First-principles data

According to transition-state theory on optB88-vdW//r2SCAN+rVV10, the reaction [C4H9S]* + HfCl4 → Cl* + [C4H9S]HfCl3 at a full inhibitor layer of butanethiol (bound by BuSH → C4H9S* + ½ H2; 5.7 per nm²), less one molecule per cell, on pristine Ru(0001) (1.57 nm² cell, gas at 10 Pa) (remark: not checked against measurements; from a constrained structure, not a true saddle; the separated products may be too high; the top may be a constrained point on the way into the layer; with estimated vibrations) has a log10 of the site-normalized net reaction rate in s⁻¹ at 150 °C, with competing channels neglected of -9.0, a log10 of the site-normalized net reaction rate in s⁻¹ at 250 °C, with competing channels neglected of -7.2 and a log10 of the site-normalized net reaction rate in s⁻¹ at 350 °C, with competing channels neglected of -6.0.

According to transition-state theory on HSE06-D3(BJ)//r2SCAN+rVV10, the reaction O-H* + HfCl4 → O-HfCl3* + HCl at a full inhibitor layer of 2,2,6,6-tetramethyl-3,5-heptanedione (enol) (bound by Hthd + OH* → C11H19O2* + H2O; 1.7 per nm²) on amorphous HfO2 with 6.7 OH per nm² (1.19 nm² cell, gas at 10 Pa) (remark: not checked against measurements; a surface atom is drawn up, over an unknown barrier; an unconfirmed saddle; one patch of a glass that a learned potential made; with estimated vibrations) has a log10 of the site-normalized net reaction rate in s⁻¹ at 150 °C, with competing channels neglected of -6.2, a log10 of the site-normalized net reaction rate in s⁻¹ at 250 °C, with competing channels neglected of -5.2 and a log10 of the site-normalized net reaction rate in s⁻¹ at 350 °C, with competing channels neglected of -4.6.